O6P4Se (P2_1/c) by r2SCAN+rVV10 → avg. Bader vol. (P) 12.0 Å^3, avg. Bader vol. (O) 15.4 Å^3, avg. Bader vol. (Se) 35.7 Å^3
BiO6Rb3Sb2 (P-3m1) by r²SCAN → formation energy from the elements -1.6 eV/atom
intermetallic CuAgIn (Ima2) by r²SCAN → plasma energy ħω_p 6.06 eV, r.m.s. Fermi speed 11.3 ×10⁵ m/s, resistivity–mean free path product (ρλ) 15.8 ×10⁻¹⁶ Ω m², minimum plasma frequency 4.90 eV, ħω_p (max) 7.15 eV, ρ0λ along the best axis 11.7 ×10⁻¹⁶ Ω m²
strontium gold germanide (SrAu2Ge2) (I4/mmm) by r²SCAN → number of 5d electrons per gold atom in filled states 9.7, Au 5d-band center vs. EF (occupied states) -4.99 eV, number of 4s electrons per germanium atom in filled states 1.6, Ge 4s-band center vs. EF (occupied states) -8.77 eV, number of 4p electrons per germanium atom in filled states 3.3, Ge 4p-band center vs. EF (occupied states) -3.38 eV
C20H10F8N2 (P2_1) by r2SCAN+rVV10 → number of 2p electrons per carbon atom in filled states 2.5, DOS-weighted average of E − E_VBM over occupied C 2p states -6.02 eV, number of 1s electrons per hydrogen atom in filled states 0.6, DOS-weighted average of E − E_VBM over occupied H 1s states -6.95 eV, number of 2p electrons per nitrogen atom in filled states 4.1, DOS-weighted average of E − E_VBM over occupied N 2p states -6.09 eV
platinum boride (Pt4B3) (C2/c) by r²SCAN → bulk modulus K 233 GPa
manganese chromium fluoride (MnCrF4) (P2_1/c) by HSE06 → calculated lowest direct bandgap 3.66 eV
C11H17N5O5 (C2) by HSE06 → calculated lowest direct bandgap 4.04 eV, calculated band gap with SOC 4.04 eV